Calculated properties

| formula | space group | method | wavenumber of the lowest-lying optical phonon at the Brillouin zone centre (negative if imaginary) [cm^-1] |
|---|---|---|---|
| antiperovskite Ni3ZnC | - | LDA | 148.8 |
| NiIr3 | Pm-3m, no. 221 | GGA-PBEsol | 102.7 |
| ordered Cd0.75Hg0.25S | P-43m, no. 215 | r²SCAN | 34.02 |
| MgHg5S2Te4 | P3m1 | GGA-PBEsol | 12.84 |